Simulation summary

compound  symmetry  case  functional  result
AlGa5P6  Cm  +1% biaxial strain in the (100) plane  DFT (PBE)  theoretical minimum direct band gap 1.510 eV
InGaSe2  P63mc  -  r²SCAN+rVV10  E_f -0.64 eV per atom